Compound & Space group & System & Theory & Remark & Result \\
\hline
Cl3CuRb2 & Pnma & mobile holes (h⁺) & HSE06+SOC & The holes are so heavy that they may hop rather than move in bands, which the calculation assumes & S (600 K, doping 1e+18 cm⁻³) 814 μV K⁻¹; S (600 K, doping 1e+19 cm⁻³) 615 μV K⁻¹; S (600 K, doping 1e+20 cm⁻³) 417 μV K⁻¹; S (600 K, doping 1e+21 cm⁻³) 219 μV K⁻¹ \\
Bi4O7 & P-1 & electrons & HSE06+SOC & - & S (600 K, doping 1e+18 cm⁻³) -614 μV K⁻¹; S (600 K, doping 1e+19 cm⁻³) -416 μV K⁻¹; S (600 K, doping 1e+20 cm⁻³) -222 μV K⁻¹; S (600 K, doping 1e+21 cm⁻³) -62 μV K⁻¹ \\
ScAgSn & P-62m & holes & r2SCAN+SOC & The undoped crystal's own electrons and holes change the coefficient by 10 μV/K or more up to 10²¹ per cm³ at 300 K, up to 10²¹ at 600 K and up to 10²¹ at 900 K, and the second set's often at heavier doping and lower temperature too. Those values, of which some even have their sign reversed, hang on the overlap, and on giving electrons and holes the same relaxation time. r2SCAN can close a real gap. HSE06 gives these bands no gap & S (600 K, doping 1e+18 cm⁻³) -6 μV K⁻¹; S (600 K, doping 1e+19 cm⁻³) -6 μV K⁻¹; S (600 K, doping 1e+20 cm⁻³) -4 μV K⁻¹; S (600 K, doping 1e+21 cm⁻³) 32 μV K⁻¹ \\
B2MgO6Sr2 & R-3m & electron transport & r2SCAN+SOC & - & S (600 K, doping 1e+18 cm⁻³) -507 μV K⁻¹; S (600 K, doping 1e+19 cm⁻³) -311 μV K⁻¹; S (600 K, doping 1e+20 cm⁻³) -135 μV K⁻¹ \\